DFT results

Within r2SCAN+U+rVV10, K2CuF4 (Cmce) (remark: the magnetic order is undecided) is found to have a magnetization M of 0.14 μB per atom. AgCdAlTe3 (C222_1) was studied in derived from a search for surface states (r2SCAN+rVV10) (remark: may differ on a face or cut of like energy), where its bulk bandgap retention at the surface with a semilocal functional equals 100 %. cubic Sr2Si was studied in r2SCAN+rVV10, where its calculated energy band gap equals 0.49 eV. Within r2SCAN, CaGaGe (P6_3/mmc) is found to have a Wulff shape elongation of 1, a Wulff shape flatness of 1.08, an average surface energy of the equilibrium crystal shape of 0.69 J/m2, an energy of formation for a particle 5 nanometres in size of -0.492 eV per atom, a degree of sphericity of the equilibrium crystal habit of 0.90 and a relative area of the {0001} form in the equilibrium morphology of 1.5 %. Within r2SCAN, ThPd5Al2 (I4/mmm) is found to have an incompressibility of 154 GPa. Within r2SCAN, HfTi7Nb8C16 (P-1) is found to have a crystal density of 6.93 g/cm^3, a ΔE vs. competing phases of 12 meV per atom, a cohesive energy of 7.48 eV per atom and a DOS at the Fermi level of 0.30 per eV per atom. Within r2SCAN+rVV10, a (2 0 -3)-oriented surface of Y3Pd4Al7 (C2/m) is found to have an E_surf of 1.60 J/m2. ZnGeC8O8N12H20Cl4 (P-1) was studied in HSE06+D3, where its E_f equals -0.68 eV per atom.